{"formula": "Cu₃V₂O₁₁", "sg": "C2/m, #12", "case": "(100) face, O termination above 2 O and O and, on the other side, 2 O termination above 4 Cu", "xc": "r2SCAN meta-GGA", "mean surface energy [J/m²]": 0.67, "mean tensile surface stress averaged over directions [N/m]": 1.0}
{"formula": "Fe₄MnSi₃", "sg": "Amm2, #38", "case": "(011) face, 2 Si termination above 2 Fe and Fe and, on the other side, 2 Si termination above 2 Fe and 2 Fe", "xc": "r2SCAN meta-GGA", "mean surface energy [J/m²]": 2.06, "mean tensile surface stress averaged over directions [N/m]": 3.4}
{"formula": "SnIn₂PdBa", "sg": "I4mm, #107", "case": "(001) face, Ba termination above Sn and, on the other side, Pd termination above 2 In", "xc": "r2SCAN meta-GGA", "mean surface energy [J/m²]": 0.82, "mean tensile surface stress averaged over directions [N/m]": 0.0}
{"formula": "Ta6Co16Si7", "sg": "Fm-3m", "case": "(100) surface, ending in 4 Si over Ta and, on the other side, ending in Ta over 4 Co", "xc": "r2SCAN meta-GGA", "mean surface energy [J/m²]": 3.03, "mean tensile surface stress averaged over directions [N/m]": 1.8}